First-principles data

According to r2SCAN meta-GGA, planar-constrained hexagonal h-ZnO with 4.17% of the cations replaced by Li and 4.17% by Y (fully relaxed Zn44Li2Y2O48 supercell, one special quasi-random structure) (remark: not checked against measurements) has an energy relative to the wurtzite phase of 96.7 meV per formula unit.

At the DFT-LDA level, rock salt Al0.67Sc0.33N with Zn on 4.17% of the cation sites and O on 4.17% of the anion sites (stress-free, one quasi-random Al30Sc16Zn2N46O2 cell) (remark: the same calculation in r2SCAN+rVV10 missed its lab check) shows an energy relative to the wurtzite phase of 28.6 meV per formula unit.